At the DFT-HSE06 level, a vacancy on the oxygen sublattice paired with a vacancy on the hafnium sublattice in zircon-type HfSiO$_{4}$ (remark: v_Hf(-4) may not be converged) shows a binding energy E$_{b}$ for Fermi level in the middle of the gap (energy released on pairing) of 3.22 eV.
According to r2SCAN with HSE06 band edges, a vacancy on the oxygen sublattice in Li$_{2}$Pt(IO$_{3}$)$_{6}$ (space group P3, No. 143) (crystallographic site 3d, (x, y, z) = (0.22, 0.12, 0.22)) (remark: further charges may be stable) has an E$_{ZPL}$ (electron capture, initial charge +1) of 2.11 eV, a structural relaxation energy after a defect of charge +1 captures an electron of 0.70 eV, a mean phonon energy ħω for electron capture at q = +1 of 51 meV, a classical barrier for nonradiative electron capture in the +1 charge state of 0.72 eV, a PL peak position for radiative electron capture by the +1 charge state of 1.42 eV and a FWHM at 300 K of the luminescence from electron capture by a centre of charge +1 of 0.51 eV.